Calculated properties

Q: What does r²SCAN give for hexagonal Cu3Sn in P63/mmc?
A: The unit-cell edge length a is 5.507 Å and the c lattice constant is 4.276 Å.

Task: estimate the GGA-PBE result for S-site P (P_S) in trigonal BaNa2S2 in P-3m1 (1 out of 12) (remark: doubtful: it includes the strain energy of another functional's geometry).
Answer: energy of substitution 3.43 eV

Task: estimate the PBE+D3(BJ) result for the (100) surface of Mg3Zn2O5 in C2/m (17.5 Å film).
Answer: work function 5.33 eV

Q: What does PET-OMat-S (machine-learned potential) give for a sheet of GeBi2Se4 in R3m (1 layer) (remark: doubtful: it includes the strain energy of another functional's geometry)?
A: The formation enthalpy is -0.30 eV per atom.

Q: What does GGA-PBE give for the (001) facet of tetragonal LaNbO4 in I41/a (8.8 Å thick layer)?
A: The electron affinity (EA) is 2.99 eV.

Q: What does GGA-PBEsol give for the (010) surface of MnP-type PdGe in Pnma (5.3 Å film)?
A: The work function is 4.56 eV.

Q: What does PW91 give for 1T-TiTe2?
A: The density of states within about 0.2 eV of the Fermi energy is 0.473 states/eV per atom and the ⟨vF⟩ is 4.561 10⁵ m/s.

Q: What does PBEsol+D3(BJ) give for a neutral Te vacancy (V_Te) (site 4 of 6) in a sheet of Bi3SbTe6 (calculated in a cell of 20 atoms)?
A: The electron affinity (EA) is 4.45 eV.

Task: estimate the DFT-LDA result for orthorhombic ZrTi2TaSi8 in Pmm2 (remark: doubtful: it includes the strain energy of another functional's geometry).
Answer: formation enthalpy -0.61 eV per atom

Q: What does GGA-PBE give for rhombohedral TiSnSi8C10 in R3m (remark: doubtful)?
A: The elastic tensor component C44 is 89.60 GPa, the Voigt-Reuss-Hill Poisson ratio ν_VRH is 0.224, the isotropic aggregate VP is 9.894 km/s, the vt (polycrystal) is 5.899 km/s and the elastic-constant Debye temperature TD is 865.9 K.

Task: estimate the TPSS result for a sheet of HSnPO3 in Cc (2 layers).
Answer: ionisation energy 5.93 eV

Task: estimate the RPBE result for the (110) facet of orthorhombic Li2GeO3 in Cmc21 (4.8 Å thick layer).
Answer: ionisation energy 5.41 eV

Task: estimate the GGA-PBEsol result for a neutral vanadium vacancy (Vac_V) in tetragonal Ta2VC3 in I4/mmm (calculated in a cell of 30 atoms).
Answer: density of states within about 0.4 eV of the Fermi energy 0.310 states/eV per atom

Task: estimate the GGA-PBEsol result for rhombohedral In3ScO6 in R3.
Answer: theoretical energy gap 2.11 eV

Q: What does GGA-PBEsol give for a neutral Hf vacancy (V_Hf) (next to 4 N) in orthorhombic Hf4CN2 in Cmme (supercell size: 28 atoms, reference: pure elements)?
A: The ΔEf is 2.85 eV.

Task: estimate the GGA-PBEsol result for the (11-20) surface of LaCoO3 in R-3c (8.1 Å film) (remark: doubtful).
Answer: density of states within about 0.2 eV of the Fermi energy 0.691 states/eV per atom

Q: What does DFT-LDA give for Sn-site In (In_Sn) (4-fold site) in monoclinic Sn2Si4C5Ge in Pm (1 out of 4) (remark: doubtful: it includes the strain energy of another functional's geometry)?
A: The energy of substitution is -0.28 eV.

In the lab, bulk In2O3 (Ia-3) shows a band gap of 2.89 eV.
Task: estimate the GGA-PBEsol result for the (001) facet of monoclinic In2O3 in C2/c (10.6 Å thick layer).
Answer: theoretical energy gap 1.36 eV

Task: estimate the WC result for the (010) surface of TiAl2 in Cmmm (6.1 Å film) (remark: doubtful: it includes the strain energy of another functional's geometry).
Answer: surface energy per unit area 1.73 J/m^2

Task: estimate the GGA-PBE result for Al4P3As in R3m (remark: without LO-TO splitting).
Answer: ω_max(Γ) 448 cm⁻¹

In experiments on BN (cubic, F-43m), the electron affinity is -0.3 eV.
Task: estimate the GGA-PBE result for the (110) surface of BN in F-43m (12.8 Å film).
Answer: electron affinity (EA) 4.15 eV

Q: What does GGA-PBEsol give for O-site P (P_O) (site 6 of 8) in triclinic SiO2 in P1 (1 out of 16)?
A: The unit-cell edge length a is 4.971 Å, the lattice constant b is 6.989 Å, the c lattice constant is 6.988 Å, the avg. dopant–NN distance (2 neighbors) is 2.232 Å and the per-atom volume change ΔV/V0 is 1.073 %.

Q: What does GGA-PBEsol give for orthorhombic Pb3SnS4 in Cmmm?
A: The mean atomic volume is 25.2 Å^3/atom.

Q: What does GGA-PBEsol give for the (010) facet of orthorhombic TiPdSi2 in Pmc21 (9.5 Å thick layer)?
A: The work function is 4.71 eV.

Task: estimate the SCAN result for the (11-20) facet of hexagonal BaAgAs in P63/mmc (11.4 Å thick layer).
Answer: electron affinity (EA) 3.33 eV

Task: estimate the DFT-LDA result for a neutral Sb vacancy (V_Sb) (next to 4 In) in trigonal In2AlSb3 in P3m1 (calculated in a cell of 24 atoms).
Answer: mean outward displacement of first-shell atoms from the defect site -0.455 Å and max. displacement of host atoms 1.146 Å

Task: estimate the PET-OMat-S (machine-learned potential) result for tetragonal CsRbH2 in P4/mmm.
Answer: mean atomic volume 30.8 Å^3/atom

Q: What does GGA-PBE give for monoclinic Zn3SSeTe in Cm?
A: The mean atomic volume is 24.1 Å^3/atom.

Task: estimate the GGA-PBEsol result for the (100) surface of K2HgO2 in I4/mmm (7.8 Å film).
Answer: electron affinity (EA) 1.46 eV

Q: What does GGA-PBE give for the (110) facet of orthorhombic ScCoSn in Fmmm (9.1 Å thick layer)?
A: The work function is 3.51 eV.

Task: estimate the GGA-PBEsol result for the (11-20) facet of rhombohedral CuAl3 in R-3m (8.5 Å thick layer) (remark: doubtful: it includes the strain energy of another functional's geometry).
Answer: surface energy per unit area 1.26 J/m^2

Q: What does MACE-MPA-0 (machine-learned potential) give for tetragonal RuCuAl4 in I422?
A: The lowest optical-branch frequency at the BZ center (negative for an imaginary mode) is 143.4 cm⁻¹.